Computed values

Calculations on a Si dangling bond (back-bonded to two Ge and one O) near the HfO2/SiO2/Si0.75Ge0.25(001) interface with Si0.75Ge0.25 strained to Si (0.4 Å into the Si0.75Ge0.25 from interface 4, the lower (001) face of Si0.75Ge0.25 against SiO2, total charge 0, reaction: among the atoms of Si• + H2S, a step that breaks Hf-S and forms Si-S and Hf-H) with r2SCAN+rVV10 (remark: one path at one site in one model; a more direct path may be much lower; not checked against measurements) yield a forward barrier of 0.62 eV and a reverse barrier of 0.17 eV.
With HSE06, we obtain for V_O near the a-Al2O3/a-InGaZn4O7 interface (0.2 Å into the amorphous Al2O3 from interface 1, total charge +1, reaction: H in the O vacancy → the vacancy + H on a nearby anion) (remark: one path at one site in one model; may include a change elsewhere in the stack; not checked against measurements) a forward barrier of 1.28 eV, a reverse barrier of 1.29 eV and a reaction energy (final less initial state) of -0.01 eV.